{"formula": "non-crystalline InGaZnO4", "case": "In atom (bonded to 5 O at 2.06 to 2.51 Å), defect-free, quenched sample 4", "xc": "r²SCAN with semicore states", "remark": "such values missed their lab check, which had only other elements; a learned potential made the glass", "C_Q(¹¹⁵In) [MHz]": 326}